compound & system & functional & remark & reaction energy (from the separated reactants to the adsorbed products) [eV] \\
\hline
amorphous Al2O3 with no terminating surface groups & reaction Ru(tmm)(CO)3 → Ru(tmm)(CO)2* + CO (Ru(tmm)(CO)3 = tricarbonyl(trimethylenemethane)ruthenium) at a full inhibitor layer of (dimethylamino)trimethylsilane (bound by SiMe3(NMe2) → SiC4H12N* + CH3*; 0.9 per nm²), 1.11 nm² cell & rev-vdW-DF2//r²SCAN+rVV10 & not checked against measurements; one patch of a glass that a learned potential made & 0.74 \\